Calculated properties

wurtzite aluminum nitride, Hf at the Al position paired with S at the N position, charge 0, spin 1, about C3v symmetry, nucleus: Al with 4 N at 1.84 to 1.91 Å, 3.2 Å from the atom with the most spin, mean of 6 alike / DD-PBE0 on HSE06 geometries (remark: the isotropic part lacks core polarization) / ²⁷Al Fermi contact coupling A_iso 2.42 MHz / b(²⁷Al) = (A∥ − A_iso)/2 -0.62 MHz
sapphire (alumina), Cr at the Al position, charge +2, spin 1/2, about C1 symmetry, nucleus: Al with 6 O at 1.84 to 1.95 Å, 3.3 Å from the atom with the most spin / DD-PBE0 on HSE06 geometries (remark: the isotropic part lacks core polarization) / ²⁷Al Fermi contact coupling A_iso 7.78 MHz / b(²⁷Al) = (A∥ − A_iso)/2 1.21 MHz